Computed values

crystal & system & theory & remark & k_t² [%] \\
\hline
Ca-substituted wurtzite ZnS (25% cation-site substitution) & zero pressure, one Zn$_{36}$Ca$_{12}$S$_{48}$ SQS & r2SCAN+rVV10 & not checked against measurements & 6.5 \\
Be-substituted wurtzite ZnO (8.33% cation-site substitution) & (0001) epitaxial film, +3% biaxial strain, alloy modeled by one Zn$_{44}$Be$_4$O$_{48}$ SQS & LDA & not checked against measurements & 14.8 \\
Ca-doped wurtzite GaN with 18.8% cation substitution and compensating N vacancies on 6.25% of N sites & zero pressure, one Ga$_{39}$Ca$_9$N$_{45}$ SQS & HSE06 & not checked against measurements & 4.5 \\
wurtzite ZnO with Mn on 33.3% of the cation sites & stress-free, one quasi-random Zn32Mn16O48 cell & HSE06 & not checked against measurements; an electronic state is unsure & 8.3 \\
cation-deficient wurtzite Zn$_{0.67}$Mg$_{0.33}$O with 4.17% of cation sites vacant to compensate Ga on 8.33% of cation sites & zero pressure, one Zn$_{26}$Mg$_{16}$Ga$_4$O$_{48}$ SQS & r2SCAN+rVV10 & not checked against measurements & 22.5 \\